Simulation summary

GFN1-xTB (tight binding) gives a two-dimensional crystal of NbSe2 (niobium diselenide) (+3.6% biaxial strain in its plane) a density of states within about 0.2 eV of the Fermi level of 1.631 states/eV per atom, an energy relative to the unstrained cell of 14.87 meV/atom and a mean in-plane stress, positive in tension of 1.977 N/m.